When SbSe5SnSr2 (space group #36) is calculated with r2SCAN+rVV10, the electron occupation of the 5s subshell per tin atom is 1.5, the band center ε_5s − EF of occupied Sn states is -8.06 eV, the electron occupation of the 5p subshell per tin atom is 2.1, the electron occupation of the 5s subshell per antimony atom is 1.9, the band center ε_5s − EF of occupied Sb states is -9.31 eV and the electron occupation of the 5p subshell per antimony atom is 2.5. We ran r2SCAN on Ru6AlSi5 (space group Immm) and found that its electron occupation of the 4d subshell per ruthenium atom is 7.6, its band center ε_4d − EF of occupied Ru states is -3.24 eV, its electron occupation of the 3p subshell per aluminum atom is 2.0, its band center ε_3p − EF of occupied Al states is -5.08 eV, its electron occupation of the 3p subshell per silicon atom is 2.5 and its band center ε_3p − EF of occupied Si states is -5.28 eV. When EuIrOsSi2 (space group #119) is calculated with r2SCAN, the electron occupation of the 5d subshell per europium atom is 1.9, the band center ε_5d − EF of occupied Eu states is -3.60 eV, the electron occupation of the 4f subshell per europium atom is 6.7, the band center ε_4f − EF of occupied Eu states is -0.45 eV, the electron occupation of the 5d subshell per osmium atom is 7.2 and the band center ε_5d − EF of occupied Os states is -2.72 eV. When C2H8Li2N10O3 (space group #2) is calculated with r2SCAN+rVV10, the electron occupation of the 1s subshell per hydrogen atom is 0.4 and the hydrogen 1s band centre (filled states only, valence band top at zero) is -7.61 eV. We ran r2SCAN on CaAgGa (space group C2/m) and found that its electron occupation of the 4d subshell per silver atom is 9.8, its band center ε_4d − EF of occupied Ag states is -5.11 eV, its electron occupation of the 4s subshell per gallium atom is 1.4, its band center ε_4s − EF of occupied Ga states is -6.28 eV, its electron occupation of the 4p subshell per gallium atom is 2.9 and its band center ε_4p − EF of occupied Ga states is -2.19 eV. We ran r2SCAN on Ac2O2Se (space group P-3m1) and found that its electron occupation of the 4p subshell per selenium atom is 4.5 and its selenium 4p band centre (filled states only, valence band top at zero) is -0.94 eV. When B2Ir2Nd (space group #70) is calculated with r2SCAN, the electron occupation of the 5d subshell per neodymium atom is 2.0, the band center ε_5d − EF of occupied Nd states is -3.29 eV, the electron occupation of the 5d subshell per iridium atom is 7.8, the band center ε_5d − EF of occupied Ir states is -4.12 eV, the electron occupation of the 2p subshell per boron atom is 2.5 and the band center ε_2p − EF of occupied B states is -4.54 eV. We ran r2SCAN on Al2Ga4La3 (space group #12) and found that its electron occupation of the 5d subshell per lanthanum atom is 2.0, its band center ε_5d − EF of occupied La states is -1.63 eV, its electron occupation of the 4f subshell per lanthanum atom is 0.1, its band center ε_4f − EF of occupied La states is -1.40 eV, its electron occupation of the 4s subshell per gallium atom is 1.0 and its band center ε_4s − EF of occupied Ga states is -6.62 eV.